DFT results

B3LYP-D4/C-PCM run on second intermediate in the aqueous cleavage of the B-N bond of B(OH)2-NHB(NH2)2 (a cluster model of boron nitride) by HF with H3O⁺, 3 further explicit waters, etchant at 1 mol/L, its parts already together, associative path; at this point: adduct finished: B-N distance (bond to the leaving group) = 1.643 Å, B-F distance (new bond) = 1.428 Å, angle between the new bond and the bond to the leaving group = 103 degrees
r2SCAN+rVV10 run on amorphous Al2O3 with 7.2 OH per 100 Å² of surface, reaction O-H* + Hf(NMe2)4 → O-Hf(NMe2)3* + HNMe2 (Hf(NMe2)4 = tetrakis(dimethylamido)hafnium) at a full inhibitor layer of acetylacetone (enol) (bound by Hacac + OH* → C5H7O2* + H2O; 3.6 per nm²), less one molecule per cell,, 1.11 nm² periodic slab model (remark: an unconfirmed saddle; one patch of a glass that a learned potential made; the slab has a lower form) finished: reacting H-N distance at the transition state = 1.24 Å, reacting Hf-O distance at the transition state = 2.26 Å, reacting O-H distance at the transition state = 1.23 Å, reacting Hf-N distance at the transition state = 2.22 Å
TASK run on H_i near the interface of Al0.25Ga0.75N grown pseudomorphically on GaN(0001), 2.7 Å into GaN, measured from its Ga-face (0001) junction with Al0.25Ga0.75N (interface 1), N coordination 1 at defect charge +1, Ga coordination 3 at defect charge -1 (remark: one site in one model; its depth differs with its charge; the same calculation in HSE06 missed its lab check) finished: transition level above valence band of GaN (+1/-1) = 2.44 eV
ωB97M-V//ωB97X-D3(BJ) run on gas-phase dissociative ionization e⁻ + InHEt → InH + C2H5⁺ + 2 e⁻ (remark: not checked against measurements) finished: thermochemical threshold energy at 0 K = 8.92 eV
optB88-vdW on rev-vdW-DF2 geometries run on bare (110)-oriented tungsten surface, ordered monolayer of the phosphonic acid C6H6F9O3P (R-PO(OH)2 → RPO3H* + ½ H2, R = 1H,1H,2H,2H-perfluorohexyl) (remark: not checked against measurements; a small difference, which magnifies errors) finished: reaction energy per added molecule (on going from 2.36 to 2.83 per nm², negative if favourable) = -3.5 eV, reaction energy per added molecule (on going from 2.83 to 3.54 per nm², negative if favourable) = -3.7 eV
HSE06+rVV10 on r2SCAN+rVV10 geometries run on Sr/1H-MoS2 monolayer with one upper-face S monovacancy (one Sr atom, no substrate) (remark: not checked against measurements; an electronic state is unsure; assumes that the spin changes freely) finished: barrier to pass through the sheet from where it lands (from above) = 8.75 eV, barrier to pass through the sheet from where it lands (from below) = 7.50 eV
RPBE at r2SCAN's lattice run on α-GaN, Ga-site Fe adjacent to Ga-site Si (Fe_Ga–Si_Ga), charge +1, C1 symmetry, local vibrational mode: the 3rd highest of 7 (remark: may lie within the host's longitudinal optical band) finished: harmonic wavenumber = 766 cm-1
HSE06 + one-dimensional multiphonon theory run on β-Ga2O3, Ga vacancy (V_Ga), gallium site having 4 oxygen neighbours, mean distance 1.84 Å, excess of spin-up over spin-down worth 2 μB at charge -1 and 1 μB at charge -2, charge -1 relaxed to a metastable form (remark: one charge is never the lowest (negative U); the carrier changes its orbital on the way; the host also self-traps holes; from an extrapolated curve; near or past the s-wave limit, so it only shows fast capture; depends on where the coupling is taken; such values missed their lab check badly, and real capture can be far faster) finished: direct multiphonon capture cross-section at 300 K (hole capture at charge -2) = 7.8e-14 cm², direct multiphonon capture cross-section at 150 K (hole capture at charge -2) = 1.3e-13 cm², direct multiphonon capture cross-section at 450 K (hole capture at charge -2) = 6.1e-14 cm², direct multiphonon capture coefficient at 300 K (hole capture at charge -2) = 4.7e-07 cm³/s, activation energy of the capture cross-section near 300 K (hole capture at charge -2) = -0.02 eV